First-principles data

[rev-vdW-DF2] PF3 on Cl/Rh(111) at an Cl precoverage of 6.0 atoms/nm², 1.01 nm² cell: shortest P-Rh distance (adsorbate P, surface Rh) = 2.15 Å, length of the F–P bond in the adsorbed state = 1.57 Å